Computed values

| formula | case | functional | remark | result |
|---|---|---|---|---|
| gas-phase reaction PbI2 → PbI + I | - | CCSD(T)//PBE0-D3(BJ) | spin-orbit coupling is treated only roughly | bond dissociation enthalpy, ΔH_298 214.3 kJ/mol |
| gas-phase reaction Hf(NiPr2)4 → Hf(NiPr2)3 + NiPr2 | - | r2SCAN-D4//PBE0-D3(BJ) | not checked against measurements; the functionals disagree widely | bond dissociation enthalpy, ΔH_298 323.0 kJ/mol |
| gas-phase reaction AlH3(py) → AlH3 + pyridine | py: pyridine | CCSD(T)//PBE0-D3(BJ) | - | bond dissociation enthalpy, ΔH_298 125.2 kJ/mol |
| gas-phase reaction SBr2 → SBr + Br | - | PBE0-D3(BJ) | not checked against measurements | bond dissociation enthalpy, ΔH_298 205.1 kJ/mol; ΔS_rxn at 298 K and 1 bar 116 J/(mol K) |
| the gas-phase reaction GeI → Ge + I | - | CCSD(T)//PBE0-D3(BJ) | spin-orbit coupling is treated only roughly | bond dissociation enthalpy, ΔH_298 265.2 kJ/mol |
| gas-phase reaction ZrCl3(O2CH) → ZrCl3 + O2CH | - | ωB97M-V//PBE0-D3(BJ) | not checked against measurements | bond dissociation enthalpy, ΔH_298 510.8 kJ/mol; Gibbs free energy of reaction at 298 K and 1 bar 460 kJ/mol; Gibbs free energy of reaction at 500 K and 1 bar 424 kJ/mol; Gibbs free energy of reaction at 700 K and 1 bar 389 kJ/mol |
| the gas-phase reaction SiCl(NMe2)3 → SiCl(NMe2)2 + NMe2 | - | CCSD(T)//PBE0-D3(BJ) | not checked against measurements | bond dissociation enthalpy, ΔH_298 414.1 kJ/mol |
| gas-phase reaction AlMe2F → AlMeF + Me | - | r2SCAN-D4//PBE0-D3(BJ) | not checked against measurements | bond dissociation enthalpy, ΔH_298 322.5 kJ/mol |
| gas-phase reaction SiF4(NH2Me) → SiF4 + MeNH2 | - | PBE0-D3(BJ) | not checked against measurements | bond dissociation enthalpy, ΔH_298 50.9 kJ/mol; ΔS_rxn at 298 K and 1 bar 152 J/(mol K) |
| gas-phase reaction ZnH → Zn + H | - | r2SCAN-D4//PBE0-D3(BJ) | - | bond dissociation enthalpy, ΔH_298 110.6 kJ/mol |
| gas-phase reaction TaCl5(NMe3) → TaCl5 + NMe3 | - | ωB97M(2)//PBE0-D3(BJ) | not checked against measurements | bond dissociation enthalpy, ΔH_298 109.6 kJ/mol |
| gas-phase reaction AlMe2(NHEt) → AlMe2 + NHEt | - | PBE0-D3(BJ) | not checked against measurements | bond dissociation enthalpy, ΔH_298 403.8 kJ/mol; ΔS_rxn at 298 K and 1 bar 170 J/(mol K) |
| gas-phase reaction Ru(CO)4(PF3) → Ru(CO)4 + PF3 | - | ωB97M-V//PBE0-D3(BJ) | this method missed its lab check | bond dissociation enthalpy, ΔH_298 143.7 kJ/mol; Gibbs free energy of reaction at 298 K and 1 bar 94 kJ/mol; Gibbs free energy of reaction at 500 K and 1 bar 58 kJ/mol; Gibbs free energy of reaction at 700 K and 1 bar 23 kJ/mol |
| gas-phase reaction WCl2 → WCl + Cl | - | r2SCAN-D4//PBE0-D3(BJ) | a ground state's spin is unsure | bond dissociation enthalpy, ΔH_298 440.4 kJ/mol |
| the gas-phase reaction WCl5(OMe) → WCl5 + OMe | - | PBE0-D3(BJ) | not checked against measurements; spin-orbit coupling is treated only roughly | bond dissociation enthalpy, ΔH_298 256.4 kJ/mol; ΔS_rxn at 298 K and 1 bar 172 J/(mol K) |
| the gas-phase reaction ZnHCl → ZnH + Cl | - | ωB97M-V//PBE0-D3(BJ) | - | bond dissociation enthalpy, ΔH_298 456.2 kJ/mol; Gibbs free energy of reaction at 298 K and 1 bar 419 kJ/mol; Gibbs free energy of reaction at 500 K and 1 bar 394 kJ/mol; Gibbs free energy of reaction at 700 K and 1 bar 368 kJ/mol |
| gas-phase reaction NbBr2 → NbBr + Br | - | r2SCAN-D4//PBE0-D3(BJ) | not checked against measurements | bond dissociation enthalpy, ΔH_298 421.8 kJ/mol |
| the gas-phase reaction Ta(CH2SiMe3)Cl4 → TaCl4 + CH2SiMe3 | - | ωB97M-V//PBE0-D3(BJ) | - | bond dissociation enthalpy, ΔH_298 242.2 kJ/mol; Gibbs free energy of reaction at 298 K and 1 bar 178 kJ/mol; Gibbs free energy of reaction at 500 K and 1 bar 133 kJ/mol; Gibbs free energy of reaction at 700 K and 1 bar 89 kJ/mol |
| the gas-phase reaction SiH2(NH3) → SiH2 + NH3 | - | PBE0-D3(BJ) | not checked against measurements | bond dissociation enthalpy, ΔH_298 122.7 kJ/mol; ΔS_rxn at 298 K and 1 bar 133 J/(mol K) |
| gas-phase reaction Hf(NMe2)4(PH3) → Hf(NMe2)4 + PH3 | - | PBE0-D3(BJ) | not checked against measurements | bond dissociation enthalpy, ΔH_298 20.4 kJ/mol; ΔS_rxn at 298 K and 1 bar 155 J/(mol K) |
| gas-phase reaction GaMe2(dmae) → GaMe2 + dmae | dmae: 2-dimethylaminoethoxo | PBE0-D3(BJ) | not checked against measurements | bond dissociation enthalpy, ΔH_298 431.1 kJ/mol; ΔS_rxn at 298 K and 1 bar 211 J/(mol K) |
| gas-phase reaction GaH2(OEt) → GaH2 + OEt | - | ωB97M-V//PBE0-D3(BJ) | not checked against measurements | bond dissociation enthalpy, ΔH_298 385.8 kJ/mol; Gibbs free energy of reaction at 298 K and 1 bar 336 kJ/mol; Gibbs free energy of reaction at 500 K and 1 bar 301 kJ/mol; Gibbs free energy of reaction at 700 K and 1 bar 267 kJ/mol |
| gas-phase reaction SiF3(OSiMe3) → SiF3 + OSiMe3 | - | r2SCAN-D4//PBE0-D3(BJ) | not checked against measurements | bond dissociation enthalpy, ΔH_298 576.4 kJ/mol |
| gas-phase reaction Pb(NH2)4 → Pb(NH2)3 + NH2 | - | ωB97M-V//PBE0-D3(BJ) | not checked against measurements | bond dissociation enthalpy, ΔH_298 204.3 kJ/mol; Gibbs free energy of reaction at 298 K and 1 bar 159 kJ/mol; Gibbs free energy of reaction at 500 K and 1 bar 126 kJ/mol; Gibbs free energy of reaction at 700 K and 1 bar 93 kJ/mol |
| gas-phase reaction TaO(NMe2)3 → TaO(NMe2)2 + NMe2 | - | ωB97M-V//PBE0-D3(BJ) | not checked against measurements | bond dissociation enthalpy, ΔH_298 379.1 kJ/mol; Gibbs free energy of reaction at 298 K and 1 bar 321 kJ/mol; Gibbs free energy of reaction at 500 K and 1 bar 280 kJ/mol; Gibbs free energy of reaction at 700 K and 1 bar 241 kJ/mol |
| gas-phase reaction Ru(EtCp)Et(CO)2 → RuEt(CO)2 + EtCp | - | r2SCAN-D4//PBE0-D3(BJ) | not checked against measurements | bond dissociation enthalpy, ΔH_298 349.2 kJ/mol |
| gas-phase reaction In(MeCp)3 → In(MeCp)2 + MeCp | - | ωB97M(2)//PBE0-D3(BJ) | not checked against measurements; a species has a lower, rearranged form | bond dissociation enthalpy, ΔH_298 212.9 kJ/mol |
| the gas-phase reaction Ge(NMe2)2(OiPr)2 → Ge(NMe2)(OiPr)2 + NMe2 | - | CCSD(T)//PBE0-D3(BJ) | not checked against measurements | bond dissociation enthalpy, ΔH_298 328.3 kJ/mol |
| gas-phase reaction Cr(C2H4)(CO)5 → Cr(C2H4)(CO)4 + CO | - | CCSD(T)//PBE0-D3(BJ) | the program warned about an electronic state | bond dissociation enthalpy, ΔH_298 142.1 kJ/mol |
| gas-phase reaction Cd(OEt)2 → Cd(OEt) + OEt | - | ωB97M(2)//PBE0-D3(BJ) | not checked against measurements | bond dissociation enthalpy, ΔH_298 283.2 kJ/mol |
| gas-phase reaction Ni(CO)3(N2) → Ni(CO)3 + N2 | - | ωB97M-V//PBE0-D3(BJ) | this method missed its lab check | bond dissociation enthalpy, ΔH_298 17.3 kJ/mol; Gibbs free energy of reaction at 298 K and 1 bar -23 kJ/mol; Gibbs free energy of reaction at 500 K and 1 bar -51 kJ/mol; Gibbs free energy of reaction at 700 K and 1 bar -79 kJ/mol |
| the gas-phase reaction WCl4(OiPr)2 → WCl4(OiPr) + OiPr | - | ωB97M-V//PBE0-D3(BJ) | not checked against measurements; unsure, as CCSD(T) disagrees | bond dissociation enthalpy, ΔH_298 267.3 kJ/mol; Gibbs free energy of reaction at 298 K and 1 bar 202 kJ/mol; Gibbs free energy of reaction at 500 K and 1 bar 156 kJ/mol; Gibbs free energy of reaction at 700 K and 1 bar 110 kJ/mol |